Computed values

Within DFT (r2SCAN), Sb substituting for Ga at an IDB*-type inversion domain boundary on (10-10) in GaN (space group #186) (q = 0) (remark: not checked against measurements) is found to have a segregation energy at the site closest to the fault plane (negative = bound) of -0.468 eV. An O atom (bonded to 3 In; to 2 In and 1 Ga without the defect; 2.54 Å from the defect) at interstitial H (charge -1; as a hydroxyl; nearest metals Zn at 2.6 Å, Zn at 2.7 Å, Zn at 2.8 Å, In at 2.9 Å and In at 3.3 Å) in amorphous InGaZnO4 (cooled at 270 K/ps) was studied in DFT (r2SCAN) (remark: not checked against measurements; a learned potential made the glass; metals trap two of the electrons, and in HSE06 such forms are almost never as stable as charge +1; includes a lasting rearrangement of the glass; without the cell's charged background, about 0.2 eV higher per unit of positive charge; with the core hole its sign may differ), where its initial-state O 1s binding energy relative to the average for oxygen in the defect-free film equals -0.26 eV and its O 1s BE shift (initial state only, same atom, defective minus pristine) equals -0.12 eV.